First-principles data

When half-Heusler TaRuSb is calculated with r2SCAN meta-GGA (remark: signs depend on the cell's orientation), the electronic EO coefficient r$_{41}$^el is -0.50 pm/V.
When Ge5Si11 [P1] is calculated with r2SCAN meta-GGA (remark: signs depend on the cell's orientation), the electronic EO coefficient r$_{33}$^el is 0.02 pm/V, the electronic EO coefficient r$_{53}$^el is 0.02 pm/V, the electronic EO coefficient r$_{31}$^el is 0.02 pm/V, the electronic EO coefficient r$_{61}$^el is 0.02 pm/V, the electronic EO coefficient r$_{12}$^el is 0.02 pm/V and the electronic EO coefficient r$_{22}$^el is -0.02 pm/V.
We ran r2SCAN and r2SCAN+rVV10 on AgMg$_{2}$InSe$_{4}$ [I$\bar{4}$2m, No. 121] (remark: signs depend on the cell's orientation) and found that its electronic EO coefficient r$_{63}$^el is 1.47 pm/V and its electronic EO coefficient r$_{41}$^el is 1.51 pm/V.
We ran r2SCAN meta-GGA on YBO$_{2}$Te [Cmc2$_{1}$, No. 36] (remark: signs depend on the cell's orientation) and found that its electronic EO coefficient r$_{51}$^el is -0.26 pm/V, its electronic EO coefficient r$_{13}$^el is -0.20 pm/V, its electronic EO coefficient r$_{33}$^el is 0.17 pm/V, its electronic EO coefficient r$_{42}$^el is -0.24 pm/V and its electronic EO coefficient r$_{23}$^el is -0.30 pm/V.
When WMo$_{2}$Se$_{2}$S$_{4}$ [P3m1, No. 156] is calculated with r2SCAN and r2SCAN+rVV10 (remark: signs depend on the cell's orientation), the electronic EO coefficient r$_{33}$^el is 1.15 pm/V, the electronic EO coefficient r$_{51}$^el is -0.25 pm/V, the electronic EO coefficient r$_{13}$^el is -0.09 pm/V and the electronic EO coefficient r$_{22}$^el is 0.07 pm/V.
We ran r2SCAN and r2SCAN+rVV10 on ZnBeTe2 [P-4m2] (remark: signs depend on the cell's orientation) and found that its electronic EO coefficient r$_{51}$^el is 1.70 pm/V and its electronic EO coefficient r$_{13}$^el is 1.72 pm/V.
We ran r2SCAN meta-GGA on BaSnGe$_{3}$O$_{9}$ [P$\bar{6}$c2, No. 188] (remark: signs depend on the cell's orientation) and found that its electronic EO coefficient r$_{22}$^el is -0.12 pm/V.
We ran r2SCAN meta-GGA on BaSn$_{3}$O$_{4}$ [P$\bar{6}$2c, No. 190] (remark: signs depend on the cell's orientation) and found that its electronic EO coefficient r$_{11}$^el is 0.21 pm/V.
We ran r2SCAN and r2SCAN+rVV10 on SnHPO$_{3}$ [Cc, No. 9] (remark: signs depend on the cell's orientation) and found that its electronic EO coefficient r$_{53}$^el is 0.53 pm/V, its electronic EO coefficient r$_{33}$^el is -0.55 pm/V, its electronic EO coefficient r$_{51}$^el is 0.36 pm/V, its electronic EO coefficient r$_{31}$^el is 0.57 pm/V, its electronic EO coefficient r$_{11}$^el is -0.66 pm/V and its electronic EO coefficient r$_{13}$^el is 0.39 pm/V.
We ran r2SCAN meta-GGA on ordered In$_{0.25}$Ga$_{0.75}$N [Cm, No. 8] (remark: signs depend on the cell's orientation) and found that its electronic EO coefficient r$_{23}$^el is -0.52 pm/V, its electronic EO coefficient r$_{51}$^el is -0.14 pm/V, its electronic EO coefficient r$_{13}$^el is -0.14 pm/V, its electronic EO coefficient r$_{21}$^el is 0.18 pm/V, its electronic EO coefficient r$_{42}$^el is -0.51 pm/V and its electronic EO coefficient r$_{33}$^el is 0.11 pm/V.
We ran r2SCAN meta-GGA on Y$_{4}$O(NO$_{3}$)(OH)$_{9}$ [P2$_{1}$, No. 4] (remark: signs depend on the cell's orientation) and found that its electronic EO coefficient r$_{52}$^el is 0.13 pm/V, its electronic EO coefficient r$_{63}$^el is 0.12 pm/V, its electronic EO coefficient r$_{43}$^el is 0.13 pm/V, its electronic EO coefficient r$_{61}$^el is 0.02 pm/V, its electronic EO coefficient r$_{41}$^el is 0.13 pm/V and its electronic EO coefficient r$_{12}$^el is 0.02 pm/V.
We ran r2SCAN meta-GGA on Ba(BF$_{4}$)F [Pmn2$_{1}$, No. 31] (remark: signs depend on the cell's orientation) and found that its electronic EO coefficient r$_{33}$^el is -0.23 pm/V, its electronic EO coefficient r$_{51}$^el is 0.13 pm/V, its electronic EO coefficient r$_{13}$^el is 0.13 pm/V, its electronic EO coefficient r$_{23}$^el is 0.05 pm/V and its electronic EO coefficient r$_{42}$^el is 0.05 pm/V.
We ran r2SCAN meta-GGA on AgMgPO$_{4}$ [I$\bar{4}$, No. 82] (remark: signs depend on the cell's orientation) and found that its electronic EO coefficient r$_{13}$^el is 0.54 pm/V, its electronic EO coefficient r$_{51}$^el is 0.54 pm/V, its electronic EO coefficient r$_{63}$^el is 0.06 pm/V and its electronic EO coefficient r$_{41}$^el is 0.06 pm/V.
When InAl7N8 [Cm] is calculated with r2SCAN meta-GGA (remark: signs depend on the cell's orientation), the electronic EO coefficient r$_{11}$^el is 0.45 pm/V, the electronic EO coefficient r$_{21}$^el is -0.01 pm/V, the electronic EO coefficient r$_{31}$^el is 0.01 pm/V, the electronic EO coefficient r$_{62}$^el is -0.01 pm/V, the electronic EO coefficient r$_{53}$^el is 0.01 pm/V and the electronic EO coefficient r$_{23}$^el is 0.01 pm/V.
When Sn$_{2}$(PO$_{4}$)Cl [Ama2, No. 40] is calculated with r2SCAN meta-GGA (remark: signs depend on the cell's orientation), the electronic EO coefficient r$_{23}$^el is 0.11 pm/V, the electronic EO coefficient r$_{13}$^el is 0.27 pm/V, the electronic EO coefficient r$_{51}$^el is 0.27 pm/V, the electronic EO coefficient r$_{33}$^el is 0.37 pm/V and the electronic EO coefficient r$_{42}$^el is 0.12 pm/V.
We ran r2SCAN meta-GGA on MgZnSeS [R3m] (remark: signs depend on the cell's orientation) and found that its electronic EO coefficient r$_{22}$^el is -1.34 pm/V, its electronic EO coefficient r$_{33}$^el is 1.15 pm/V, its electronic EO coefficient r$_{13}$^el is -0.57 pm/V and its electronic EO coefficient r$_{51}$^el is -0.61 pm/V.